Calculated properties

rhombohedral strontium gallium zirconium oxide SrGa2ZrO6 in R32 was studied in PBEsol, where its ΔE_f equals -2.49 eV/atom.
Within vdW-DF-cx, monoclinic strontium scandium niobium oxide Sr2ScNbO6 in C2/c (remark: doubtful: it includes the strain energy of another functional's geometry) is found to have a ΔE_f of -3.47 eV/atom.